Computed values

Task: estimate the PET-OMat-S (machine-learned potential) result for Ag₃VS₃Se (R3m, #160).
Answer: formation energy from the elements -0.4 eV per atom